| compound | system | theory | remark | onset of the O K-edge absorption (where the cross-section reaches 0.25 Mb) [eV] | centroid of the O K-edge absorption (over 528 to 548 eV) [eV] | peak energy of the O K-edge absorption (1st of 3 peaks) [eV] | peak energy of the O K-edge absorption (2nd of 3 peaks) [eV] | peak energy of the O K-edge absorption (3rd of 3 peaks) [eV] |
|---|---|---|---|---|---|---|---|---|
| glassy InGaZnO4 | O atom (neighbours Ga at 1.83 Å (which has 4 O), Ga at 1.92 Å (4 O), Zn at 2.12 Å (5 O)), non-defective cell, melt-quench realization 2, spectrum broadened by 1 eV, photon energies calibrated using the experimental ZnO peak | r2SCAN with half a core hole | such values missed their lab check; a learned potential made the glass | 532.22 | 538.72 | 535.4 | 539.8 | 545.9 |